Formula & Symmetry & Case & Method & Calculated band gap [eV] \\
\hline
LaYMo$_2$N$_6$ & Amm2 & ε$_{biax}$ = -2.25% in the (010) plane, all other strains zero & TPSS & 0.8 \\